Q: What does WC give for monoclinic CaMg5Se6 in #12 (-0.8% biaxial strain in the (100) plane)?
A: The computed smallest direct gap is 2.473 eV.

Q: What does hybrid DFT (HSE06) give for rhombohedral Pb4SSe2Te in #160 (R3m order with 10% unlike pairs)?
A: The mean atomic volume is 29.9 Å³ per atom.

Task: estimate the DFT (r2SCAN) result for a sheet of HfS2.
Answer: CBM depth below vacuum 5.03 eV

Q: What does DFT (PBEsol) give for cubic CrSe4Zn3 in #215 (spins alternating (111) planes)?
A: The magnetization M is 0.00 μB/atom.

Task: estimate the DFT-LDA result for Al3GaO4 in C2 (+1% biaxial strain in the (001) plane).
Answer: hole conductivity effective mass (directional harmonic mean) 1.253 m₀

Task: estimate the hybrid DFT (HSE06) result for rhombohedral AlB5N4P2 in #146 (+1% biaxial strain in the (0001) plane).
Answer: lattice parameter a 4.983 Å, cell parameter along the c axis 15.02 Å, D_calc 3.069 g/cc, mean NN distance 1.634 Å, distance from boron to the closest atom in its first coordination shell 1.481 Å and maximum first-shell bond length around boron 1.691 Å

Q: What does DFT (PBEsol) give for K2NaYCl6 in R-3 (-3% biaxial strain in the (0001) plane)?
A: The median energy of optical transitions is 9.259 eV, the E(ε) − E(0) is 6.674 meV/atom and the mean in-plane normal stress in the tension-positive convention is -1.069 GPa.

Task: estimate the EAM (force field) result for tetragonal Al5Ni4Pt in #83 (-3% biaxial strain in the (001) plane) (remark: doubtful: it relaxed to a cell whose proportions differ from the given one's by over 8%).
Answer: mean atomic volume 13.5 Å³ per atom

Q: What does DFT-LDA give for VPt3Se6Te2 in P3m1 (+2% uniaxial strain along [11-20]) (remark: doubtful: the cells may differ in a second way, such as a distortion that only some of them made, so their differences needn't come from the stated change)?
A: The electronic density of states near the Fermi level (within about 0.4 eV) is 0.467 states/eV per atom.

Task: estimate the DFT (PBEsol) result for scheelite-type LuO4V in #88 (-2.4% biaxial strain in the (110) plane) (remark: doubtful).
Answer: conduction-band effective mass 2.28 m₀

Task: estimate the DFT (r2SCAN) result for rhombohedral Ag3Ca4Rh in #166.
Answer: bulk modulus B0 47 GPa

Task: estimate the GFN1-xTB (tight binding) result for In2Al2BP5 in Cm (+2.4% biaxial strain in the (010) plane).
Answer: mean atomic volume 21.7 Å³ per atom